Crystal	Case	Theory	Remark	Work function of the adsorbate-covered surface [eV]
bare (110)-oriented molybdenum surface	reacted WCl5 (split into ClW (on Mo) and 4 × Cl (on Mo)), at a coverage of 0.89/nm²	r2SCAN on r2SCAN+rVV10 geometries	other products may be lower	4.97
bare TiN(100) surface	intact adsorbed AlEt3, at a coverage of 0.86/nm²	r2SCAN on r2SCAN+rVV10 geometries	-	2.94